DFT results

rhombohedral BaRh₂Zn (R3m, no. 160), (11-20) surface, 8.7 Å thick film by HISS+SOC => electronic density of states near the Fermi level (within about 0.2 eV) 0.335 states/eV per atom
tetragonal TaPd (P4/nmm, no. 129), Sb substituting for Ta (Sb_Ta), 1 out of 16 by r²SCAN => electronic density of states near the Fermi level (within about 0.4 eV) 0.495 states/eV per atom
tetragonal Fe₆Co₃PtNi₂ (P4/mmm, no. 123), Zn substituting for Fe (Zn_Fe) (site 2 of 3), 16.7% Zn-doped by PBEsol+DMFT => largest long-lived d-shell local moment in the paramagnetic state 2.551 μB, max. instantaneous d moment 2.769 μB
cubic CrRh₇ (Fm-3m, no. 225), Mn substituting for Cr (Mn_Cr), 1 out of 4 by HSE => electronic density of states near the Fermi level (within about 0.4 eV) 0.748 states/eV per atom, spin polarization around the Fermi energy 12.41 %, largest local magnetic moment (spin contribution) 4.373 μB
trigonal Ti₅Cu₃Al₂ (P3m1, no. 156), neutral Al-on-Cu antisite (Al_Cu) (site 3 of 3), periodic cell with 40 atoms by r²SCAN => avg. 1NN radial relaxation around the defect (+ outward, − inward) 0.031 Å, maximum displacement of a host atom from its unrelaxed position 0.076 Å
tetragonal Ba₂CaCr₂O₆ (I4/mmm, no. 139), neutral vacant Cr site (Va_Cr), periodic cell with 44 atoms by r²SCAN => avg. 1NN radial relaxation around the defect (+ outward, − inward) 0.336 Å, maximum displacement of a host atom from its unrelaxed position 0.403 Å
Ti5S4 (I4/m) by PBEsol+DMFT => largest long-lived d-shell local moment in the paramagnetic state 0.214 μB, max. instantaneous d moment 1.623 μB, quasiparticle mass renormalisation 1.245
monoclinic ordered Mg₀.₅Cd₀.₅Te (Cm, no. 8) by LDA => average electron effective mass 0.11 m0
monoclinic ordered Ge₀.₄Si₀.₆ (C2/c, no. 15), (001) surface, 9.3 Å layer with hydrogen surface passivation by r²SCAN => IP 4.96 eV
Co3Zn (P-6m2), neutral Zn vacancy, 36-atom cell, Zn-rich by r2SCAN+rVV10 (remark: doubtful) => defect formation enthalpy ΔHf 1.29 eV
cubic CuInAl₄O₈ (F-43m, no. 216) by HSE (remark: doubtful) => calculated width of the largest electronic gap close to EF 1.636 eV
monoclinic Hf₂Co₄Ga₃ (C2/m, no. 12) by GGA-PBEsol => cell volume per atom 13.6 Å3/atom
La4AsTe7 (P-4m2) by r²SCAN => cell parameter a 4.480 Å, length of lattice vector c 18.77 Å
hexagonal Ti₃Ir₂In₃ (P-62m, no. 189), (10-10) surface, 6.3 Å thick film by HSE (remark: doubtful: it includes the strain energy of another functional's geometry) => E_surf 2.04 J/m2
pyrite-type ruthenium diselenide, (001) surface, 9.0 Å thick film by r²SCAN => IP 5.07 eV
hexagonal LiNbTe₂ (P6₃/mmc, no. 194), neutral Nb-on-Te antisite (Nb_Te), periodic cell with 32 atoms by AM05 (remark: doubtful: the moment doesn't fit the electron count, so bands are partly filled on this k-mesh) => total spin magnetic moment of the cell 0.816 μB, largest local magnetic moment (spin contribution) 0.316 μB
rhombohedral Ti₅C₃P₂ (R-3m, no. 166), neutral H in an interstitial position (Hᵢ), 40 atoms per supercell, pure elements as reference by r²SCAN => defect formation enthalpy ΔHf 0.78 eV
triclinic FePt₂Sn₄ (P-1, no. 2), Ni substituting for Fe (Ni_Fe), 1 out of 4 by r²SCAN => electronic density of states near the Fermi level (within about 0.4 eV) 0.349 states/eV per atom, spin polarization around the Fermi energy -4.04 %, total spin magnetic moment of the cell 2.985 μB, largest local magnetic moment (spin contribution) 2.937 μB
orthorhombic lanthanum orthotantalate, Te substituting for Ta (Te_Ta), 25% Te-doped by HSE => cell parameter a 3.926 Å, b 14.63 Å, length of lattice vector c 5.686 Å, ⟨d⟩ from the doped site to its 6 NNs 2.042 Å, relative change in mean atomic volume -0.633 %
rhombohedral Cu₇Al (R-3m, no. 166), (11-20) surface, 6.4 Å thick film by HSE (remark: doubtful: it includes the strain energy of another functional's geometry) => E_surf 1.35 J/m2
tetragonal Fe₂RhNi₉ (P4/mmm, no. 123), neutral vacant Rh site (Va_Rh), periodic cell with 48 atoms by r²SCAN => electronic density of states near the Fermi level (within about 0.4 eV) 0.783 states/eV per atom, spin polarization around the Fermi energy -63.09 %, total spin magnetic moment of the cell 53.86 μB, largest local magnetic moment (spin contribution) 3.156 μB
hexagonal Pb₇F₁₂Cl₂ (P-6, no. 174), neutral vacant F site (Va_F) (7-fold site), periodic cell with 42 atoms by r2SCAN+rVV10 => total spin magnetic moment of the cell 1 μB, largest local magnetic moment (spin contribution) 0.107 μB
Ba4Mg3 (I4/mmm), (101) surface, 12.5 Å film by v2-sregTM => electronic density of states near the Fermi level (within about 0.2 eV) 1.140 states/eV per atom
NaCoNi2O6 (C2/m), (010) surface, 12.5 Å film by LDA+U => IP 6.25 eV
perovskite gadolinium orthochromite, N substituting for O (N_O) (4-fold site), 1 out of 24 by GGA-PBEsol (remark: not the ground state) => total spin magnetic moment of the cell 79 μB, largest local magnetic moment (spin contribution) 6.886 μB
Ti2TaW2N5 (P3m1), neutral Ta vacancy, 40-atom cell by r2SCAN+SOC => electronic density of states near the Fermi level (within about 0.4 eV) 0.404 states/eV per atom
TaIr, (101) film, about 11 Å thick ({210} on the underlying cubic axes) by GGA-PBEsol => electronic density of states near the Fermi level (within about 0.2 eV) 0.887 states/eV per atom
ScMnFe2C (P4/mmm), neutral Sc-on-Fe antisite, 40-atom cell by GGA-PBEsol => avg. 1NN radial relaxation around the defect (+ outward, − inward) 0.139 Å, maximum displacement of a host atom from its unrelaxed position 0.139 Å
monoclinic Bi₂MoO₆ (C2/m, no. 12) by r²SCAN (remark: doubtful) => hole effective mass (harmonic mean over directions) 2.135 m0
trigonal TiSnS₄ (P-3m1, no. 164), neutral vacant S site (Va_S) (site 4 of 4), 36 atoms per supercell, pure elements as reference by PET-OMat-S+D3(BJ) (machine-learned potential) => defect formation enthalpy ΔHf 1.94 eV
HHgOF (P212121), N substituting for O, 1 in 8 by MACE-MPA-0+D3(BJ) (machine-learned potential) => substitution energy 3.21 eV
monoclinic InGaAl₄As₆ (Pm, no. 6), B substituting for Al (B_Al) (site 2 of 4), 1 out of 16 by DD-RSH-CAM => calculated width of the largest electronic gap close to EF 1.898 eV, calculated E_LUMO − E_HOMO 1.898 eV